(010)-oriented Hg2Zn2S3Se surface (space group No. 8), 10.0-Å-thick slab
functional: GGA-PBEsol
ionization energy: 5.74 eV

Ba2Ti3Se8 (space group C2/m), (110) surface, 19.8 Å film
functional: GGA-PBEsol
calculated minimum direct band gap: 0.606 eV

Y5AgZn2 (space group Fmmm), neutral Zn-on-Ag antisite, 32-atom cell, from the pure elements
functional: DFT-LDA
remark: doubtful: it includes the strain energy of another functional's geometry
E_f: 0.14 eV

AsNbO4 (space group No. 2)
functional: HISS+SOC
calculated minimum direct band gap: 4.792 eV
direction-averaged hole mass m_h (harmonic mean): 1.540 m0

cerium dicarbide (CeC2), (110) film, roughly 10 Å in thickness, outermost Ce sites occupied by Ca
functional: GGA-PBEsol
mean NN distance: 1.686 Å
z_max − z_min of the atomic positions: 8.075 Å
distance from a substituted site to the nearest host atom in the film: 2.496 Å

Nb3Mo3AgAl (space group R3)
functional: GGA-PBEsol
bulk modulus B: 205 GPa

(10-10)-oriented Sc4RhPt2Zn surface (space group No. 166), 4.0-Å-thick slab
functional: r²SCAN
surface energy γ: 1.54 J/m2

Ti2Nb2CN3 (space group No. 12), N-site O (O(N)) (next to 3 Nb and 3 Ti), 16.7% O-doped
functional: PBEsol+DMFT
long-time d-shell moment in the paramagnet (maximum over sites): 0.093 μB
max. d-shell μ_inst: 1.614 μB

NbPdSi (space group No. 62), Pd-site Pt (Pt(Pd)), 1 of 8 replaced
functional: HSE
average DOS within approximately ±0.4 eV of the Fermi level: 0.407 states/eV per atom

K2Pb2Ge2O7 (space group P-3), (10-10) surface, 10.0 Å film
functional: GGA-PBEsol
ionization energy: 4.71 eV

Y4Se5Te (space group No. 12), neutral vacant Se site (Va(Se)) (site 2 of 3), periodic cell with 30 atoms
functional: HSEsol
calculated largest spacing between adjacent energy levels near the Fermi level: 1.186 eV

(101)-oriented Ta4FeRh surface (space group No. 124), 3.9-Å-thick slab
functional: HSE
E_vac − E_F: 4.18 eV

(10-10)-oriented ThPtIn surface (space group No. 189), 13.0-Å-thick slab
functional: HSE
remark: doubtful: it includes the strain energy of another functional's geometry
surface energy γ: 1.53 J/m2

Cs2Na3LiAs2 (space group Pm), neutral Cs vacancy (site 2 of 2), 32-atom cell, from the pure elements
functional: r²SCAN+D4
remark: doubtful: it includes the strain energy of another functional's geometry
E_f: 1.68 eV

NdSeF (space group P4/nmm), (100) surface, 4.0 Å film
functional: HSE
ionization energy: 6.52 eV

CaPbSn2O6 (space group Amm2)
functional: MACE-MPA-0 (machine-learned potential)
bulk modulus B: 75 GPa